When ZrTc2 (Fd-3m) is calculated with DFT-LDA, the spin-fluctuation repulsion μs is 0.18.